DFT results

Q: What does PBE0@PBE give for Mg3Zn5SSe7 [Pm] (-1.5% biaxial strain in the (010) plane)?
A: The computed band gap is 3.35 eV.

Q: What does DFT (LDA) give for zinc-blende InSb [F-43m] (+1.5% biaxial strain in the (001) plane)?
A: The computed band gap is 0.00 eV.
Measurements on unstrained InSb (ZnS type, F-43m) find a band gap of 0.17 eV (298 K).

Task: estimate the WC result for Ge2Si3C3Sn2 [P3m1, #156].
Answer: computed band gap 0.00 eV

Task: estimate the HSE06@PBE result for GeSi11 [Cm, #8].
Answer: computed band gap 0.94 eV